WO3 (P4/nmm) was studied in PBE0@PBE, where its calculated electronic band gap equals 2.8 eV. In the lab, WO3 (phase not stated) shows a band gap of 2.8 eV (orthorhombic).